First-principles data

wet-chemical oxidation of the germanium–silicon bond in Ge(OH)2F–SiH3 (SiGe cluster model) by aqueous peracetic acid, 3 further explicit waters, etchant at 1 mol/L, multistep oxidation
functional: LC-ωPBE-D3(BJ)/SMD//B3LYP-D4
remark: this method missed its lab check; ωB97M-V's barriers for Ge and SiGe are far above those from measured etch rates
log10 of the pseudo-first-order Eyring rate constant per bond in s⁻¹ at 25 °C and 1 mol/L etchant: -0.7

pristine monoclinic HfO2(001), Cl atom (in ClF; bonded to F, and to O of the surface) of reacted ClF3 (split into ClF (on O) and 2 × F (on Hf)), coverage 0.95 per nm²
functional: r²SCAN+rVV10
remark: the surface is metastable, as it has a lower form; other products may be lower
bond distance R(Cl–F): 1.73 Å
length of the Cl-O bond to the substrate: 1.55 Å
vertical offset Δz from the highest non-H atom of the pre-adsorption surface: 1.5 Å

w-ZnO(0001) capacitor (Ag(111) electrodes, shorted, V = 0), 8 cation planes thick, fcc Ag strained to fit the film, abrupt single-domain model
functional: RPBE on r²SCAN+rVV10 geometries
remark: not checked against measurements; sensitive to the k-mesh; a band edge is near the Fermi level in r2SCAN+rVV10, so carriers may spill into the film
electric field across the film thickness (negative when opposing the polarisation): -1.7 MV/cm

Ga–N bond cleavage in GaF2(H2O)-NHGa(OH)2(H2O) (a cluster model of GaN) by HF2⁻ in aqueous solution, 3 further explicit waters, etchant at 1 mol/L, a path on which the metal first binds the new group
functional: ωB97M-V/C-PCM//B3LYP-D4
remark: this method missed its lab check; includes the metal's uptake of water; the metal may hold too few waters; forms with a further bridge, which can be much lower, were left out
free energy of the pre-reaction complex with respect to the isolated reactants at 25 °C: -5.8 kJ mol⁻¹
Gibbs energy of activation Δ‡G for TS1 measured from the isolated reactants (formation of the Ga-F bond, 25 °C): 22.9 kJ mol⁻¹
ΔG(INT1) at 25 °C relative to separated reactants (scissile bond intact, incoming non-water ligand coordinated to the metal): -36.0 kJ mol⁻¹
ΔG_TS2 relative to the free reactants (Ga-F bond forming, T = 25 °C): 5.8 kJ mol⁻¹
ΔG(IM2) relative to isolated reactants (bond unbroken, new metal-bound group other than H₂O, T = 25 °C): -43.2 kJ mol⁻¹
relative Gibbs energy of the post-reaction complex (25 °C, separated reactants as zero): -43.9 kJ mol⁻¹

gas-phase ion-pair formation e⁻ + YH(OiPr)2 → Y(OiPr)2⁺ + H⁻ + e⁻
functional: B2GP-PLYP-D3(BJ)//ωB97X-D3(BJ)
remark: not checked against measurements
thermochemical threshold at 0 K: 7.62 eV

clean (0001) surface of ruthenium, band of the up-and-down vibration of H bonded to three Ru (one mode per cell) at the reacting site before the step C5H5* + H* → CpH (earlier: CpH dissociates at a bond to H), 1.0 nm² cell
functional: r²SCAN+rVV10
remark: not checked against measurements
IIR per cell (E ⊥ surface): 0.1 km/mol

MgAl2O4 glass, reaction Mg-O + HF → Mg-F + H-O of one molecule with one Mg-O bond, at one 2.01 Å bond picked for a low transition state, with the attacked Mg bonded to 5 O, and the leaving O to 2 Al and 1 Mg at angles of 98° and 151° to the bond
functional: r²SCAN+rVV10
remark: this method missed its lab check on reaction energies; a learned potential made the glass; other bonds change too; the search is unsure in glasses with a metal; the attacked bond doesn't fully break
overall reaction energy from the free gas molecule and guest-free glass to the product (negative if downhill): -1.07 eV

tetragonal titanium tantalum nitride TiTaN2 (I41/amd), diffusion of interstitial H, at the highest saddle for diffusion within the (001) plane, H next to 1 N
functional: r2SCAN
remark: the real crystal is probably full of vacancies, unlike this ideal one
Bader charge on H: -0.08 e
H Bader volume: 2.5 Å^3